[HISS] N_O defect in amorphous InGaZnO4 with a low mass density of 5.53 g cm⁻³, on a host O site, original nearest neighbours Zn (1.84 Å), Zn (1.87 Å) and In (2.11 Å) (remark: a learned potential made the glass; not checked against measurements, and a related check on crystals missed; a single hole may be bound too weakly; one site in one model; may include the glass's own relaxation): effective correlation energy U = 0.30 eV
[HSE] interstitial C near SiO2 on the (0001) and (000-1) faces of 4H-SiC, 0.7 Å into the 4H-SiC from interface 2, the C face, (000-1), of 4H-SiC against SiO2, bonded to 1 C + 3 Si at charge +2, bonded to 1 C + 1 H + 2 Si at charge -2 (remark: one site in one model; this method missed its lab check): effective correlation energy U (charge +1) = 0.65 eV
[HSE] nitrogen substituting for oxygen in amorphous indium gallium zinc oxide (In:Ga:Zn = 3:2:1), at the oxygen site bound to gallium at 1.98 and 2.11 Å and to indium at 2.12 and 2.19 Å prior to defect formation (remark: a learned potential made the glass; not checked against measurements, and a related check on crystals missed; a single hole may be bound too weakly; one site in one model): effective correlation energy U = 0.08 eV
[HSE] O_i near the a-SiO2/a-InGaZnO4 interface, 1.7 Å into the amorphous InGaZnO4 from interface 2, bonded to 1 O at charge +2, bonded to 1 Ga + 1 In + 1 Zn at charge -2 (remark: one site in one model; not converged with the cell's size; this method missed its lab check): effective correlation energy U (charge +1) = 0.69 eV, effective correlation energy U (charge 0) = 1.64 eV, effective correlation energy U (charge -1) = -1.18 eV
[TASK] a Si vacancy near the interface of SiO2 on Si(110), 8.6 Å into the Si from interface 1, at a site bonded to 4 Si (remark: one site in one model; the same calculation in HSE06 missed its lab check): effective correlation energy U (charge +1) = 0.29 eV, effective correlation energy U (charge 0) = 0.73 eV, effective correlation energy U (charge -1) = 0.11 eV
[HSE] dangling bond on a Ga atom back-bonded to two As and one O, near the interface between Al2O3 and GaAs(001) terminated by Ga, 0.7 Å from interface 1 into the GaAs, whose upper (001) face is cation-terminated and abuts Al2O3 (remark: one site in one model; this method failed its lab check on Si and SiC): effective correlation energy U (charge 0) = -0.03 eV
[r²SCAN] interstitial hydrogen close to the interface between Al2O3 and GaN(0001), 3.7 Å from interface 1 into the amorphous Al2O3 layer, Ga-polar GaN(0001) in contact with a-Al2O3, +1 charge state bonded to 1 O, -1 charge state bonded to 1 Al (remark: one site in one model; its depth differs with its charge; the same calculation in HSE06 missed its lab check): effective correlation energy U (charge 0) = -3.32 eV
[HSE06 (relaxed in HSE06)] amorphous indium zinc oxide (In:Zn = 1:3 in atomic ratio) with interstitial oxygen, site whose q = 0 optimized structure is a peroxide, cation distances 1.95 Å (Zn) and 2.21 Å (In) for one O, 1.95 and 2.06 Å (both Zn) for the other (remark: a learned potential made the glass; not checked against measurements, and a related check on crystals missed; one site in one model; includes a lasting rearrangement of the glass): effective correlation energy U = -1.45 eV